First-principles data

When a Si vacancy near the interface of SiO2 on the (1-100) face of 4H-SiC (1.0 Å into the 4H-SiC from interface 1, at a site bonded to 3 C + 1 O) is calculated with r²SCAN (remark: one site in one model; includes a wider rearrangement of the stack; its rebonding leaves an atom further out short of a bond; not converged with the cell's size; the same calculation in HSE06 missed its lab check), the effective U for charge state -3 is -0.14 eV. We ran LAK on r2SCAN geometries on an O atom (bonded to 3 In and 1 Ga; 2.65 Å from the defect) at interstitial H (charge -1; as H on metal; nearest metals Ga at 1.6 Å, In at 2.0 Å, In at 3.1 Å, In at 3.3 Å and In at 3.4 Å) in amorphous In-Ga-Zn oxide (In:Ga:Zn = 4:1:1) (remark: such values missed their lab check; a learned potential made the glass; usually not the lowest form at this charge; includes a lasting rearrangement of the glass) and found that its ¹⁷O quadrupole coupling constant (C_Q) is -2.40 MHz. When a rhodium dopant on an aluminum site in cubic ordered In0.25Al0.75P (P-43m) (an ordered alloy) is calculated with DD-RSH-CAM, the zero-phonon transition energy for electron capture by the q = +1 defect is 1.81 eV, the relaxation energy for electron capture in charge state +1 is 0.17 eV, the ⟨ħω⟩ (e⁻ capture, initial q = +1) is 34 meV, the lower bound to the Huang-Rhys S factor for electron capture at a centre in charge state +1 is 5.1, the classical nonradiative multiphonon (NMP) barrier for electron capture in charge state +1 is 3.88 eV and the photoluminescence peak energy for radiative recombination of a conduction-band electron with the defect in charge state +1 is 1.64 eV. When an O atom (bonded to 2 Ga and 1 Zn; to 2 Ga and 2 Zn without the defect; 2.68 Å from the defect) at an O vacancy holding one H (charge +1; as H on metal; the missing O was bonded to 1 Ga and 2 Zn; nearest metals Zn at 1.7 Å, Zn at 1.8 Å, Ga at 2.9 Å, Zn at 3.0 Å and Zn at 3.5 Å) in a-GaZnO (Ga:Zn = 1:5) is calculated with LAK on r2SCAN geometries (remark: such values missed their lab check; a learned potential made the glass), the ¹⁷O quadrupole coupling constant (C_Q) is 4.23 MHz. When the gas-phase dissociation BMe3(OMe2) → BMe2(OMe2) + CH3 is calculated with ωB97M-V//ωB97X-D3(BJ) (remark: not checked against measurements), the bond dissociation energy at 0 K is 4.32 eV. We ran PBEsol ΔSCF on r2SCAN+rVV10 geometries on an O atom (in CO; bonded to C) of the adsorbed product of the step Ru(dmbd)(CO)3 → Ru(dmbd)(CO)2* + CO* (dmbd = 2,3-dimethylbutadiene) on Pt(111) slab with a p(2×2) array of O adatoms in threefold fcc positions (¼ monolayer) (coverage 0.94 per nm²) (remark: not checked against measurements; the program warned about the relaxation's electronic state; the product may have lower forms) and found that its EB(O 1s) + φ(adsorbate-free surface) − EB(O 1s of gaseous Ru(dmbd)(CO)3, site bonded to C) is -0.53 eV. We ran GGA-PBEsol on Cr_i diffusion in rhombohedral LaAlO3 (R-3c) (path: the lowest for long-range travel, charge +2) (remark: rough, as the host's stress is far from linear; a rival form or path lies close; not checked against measurements) and found that its migration volume (positive if pressure raises the barrier) is 4.6 Å^3. When the reaction MoO* → Mo* + O* on Si-terminated Mo3Si(110) precovered with 14.8 Si per nm² (1.35 nm² cell) is calculated with r2SCAN+rVV10//rev-vdW-DF2 (remark: the same calculation in rev-vdW-DF2 missed its lab check on clean surfaces' barriers; the surface itself rearranges; the layer has a lower arrangement that the search missed; the barrier may be too high, as the path starts above the reactants' lowest state; the saddle has no imaginary mode on a rigid slab; a lower path, on which other bonds change too, may exist), the reverse barrier referenced to the products adsorbed separately is 1.47 eV. We ran r2SCAN with a full core hole on an O atom (neighbours Ga at 1.88 Å (which has 4 O), Ga at 2.01 Å (5 O), In at 2.13 Å (5 O), In at 2.45 Å (5 O); 3.39 Å from the defect) at an O vacancy (charge 0; the missing O was bonded to 1 In, 1 Ga and 2 Zn; nearest metals In at 1.7 Å, Zn at 1.9 Å, Zn at 2.2 Å, Ga at 2.6 Å and In at 3.6 Å) in a-InGaZnO (In:Ga:Zn = 3:2:1) (remark: such values missed their lab check; a learned potential made the glass; includes a lasting rearrangement of the glass) and found that its O K-edge absorption onset shift relative to the same atom without the defect is -0.15 eV and its change in oxygen K-edge X-ray absorption centroid energy from that of the same atom without the defect is 0.19 eV. When C on As's site next to Ga on As's site in zinc-blende GaAs (F-43m) (charge 0, spin 1/2, about Cs symmetry, nucleus: As with 4 Ga at 2.45 to 2.47 Å, 4.02 Å from the atom with the most spin, mean of 2 alike) is calculated with HSE (remark: probably depends on the cell's size; the isotropic part lacks core polarization; in a test radical the isotropic part was over 25% off the all-electron value), the smallest-magnitude principal value of the ⁷⁵As hyperfine tensor is 6.99 MHz, the arsenic-75 hyperfine tensor eigenvalue with the middle absolute value is 9.34 MHz and the ⁷⁵As A-tensor principal value A3 (ordered by increasing magnitude) is 80.1 MHz. When N interstitial near the amorphous SiO2/amorphous InGaZnO4 interface (1.8 Å into the amorphous InGaZnO4 from interface 2, bonded to 1 Ga + 2 O at charge +3, bonded to 1 In + 1 O + 1 Si + 1 Zn at charge -1) is calculated with TASK (remark: one site in one model; shallow levels aren't counted; includes a wider rearrangement of the stack; a more oxidized form may be more stable; its depth differs with its charge), the thermodynamically stable charge state with EF at the valence band maximum of amorphous InGaZnO4 is 3 e and the equilibrium charge state at EF = EC in a-InGaZnO4 is -1 e. When Ti(OiPr)4 adsorbed on Si0.5Ge0.5(100)-(2×1), with one Cl on each dimer atom (coverage 0.41 per nm², intact) is calculated with HSE06-D3//r2SCAN+rVV10 (remark: not checked against measurements; one random arrangement of the alloy; at best metastable, as a reacted form is lower in r2SCAN+rVV10), the E_ads (negative for stable adsorption) is -0.80 eV.